First-principles data

Within LAK, CrTi₄C₅ in R3̄m is found to have an electronic DOS in a window of about ±0.2 eV centered on the Fermi energy of 0.243 states/eV per atom, an electron spin polarization in an energy window around EF of 49.65 % and a largest local spin magnetic moment μ_spin of 2.096 Bohr magnetons.
Zr₃Hf₂C₅ in R3̄m (uniaxial strain ∥ [11̄00]: -1.5%) was studied in DFT (PBEsol), where its electronic DOS in a window of about ±0.2 eV centered on the Fermi energy equals 0.148 states/eV per atom, its strain-induced change in total energy equals 3.833 meV/atom and its tension-positive uniaxial stress equals -6.421 GPa.